DFT results

amorphous InGaZnO4, H atom (of a hydroxyl; nearest O at 0.983 and 1.71 Å; its O has Zn at 1.97 Å (which has 4 O), Zn at 2.15 Å (5 O), Ga at 2.18 Å (6 O)) at interstitial H (charge -1; as a hydroxyl; nearest metals Zn at 2.5 Å, Ga at 2.6 Å, Ga at 2.6 Å, Zn at 2.7 Å and In at 3.0 Å); r²SCAN (remark: such values missed their lab check, which had only other elements; a learned potential made the glass; it may ionize in a larger cell; metals trap two of the electrons, and in HSE06 such forms are almost never as stable as charge +1; includes a lasting rearrangement of the glass); ²H quadrupole coupling C_Q (eQV_zz/h): 0.230 MHz; quadrupolar asymmetry parameter ηQ: 0.02